DFT results

* clean TiN(100), reaction W(CO)6 → W(CO)5* + CO* at a full inhibitor layer of aniline (bound by aniline → C6H6N* + ½ H2; 4.5 per nm²), 1.78 nm² surface unit cell, gas-phase pressure of 10 Pa: transition-state theory on optB88-vdW//r2SCAN+rVV10 (remark: not checked against measurements; an unconfirmed saddle; with estimated vibrations) log10 of the reverse rate constant in s⁻¹ at 250 °C 2.8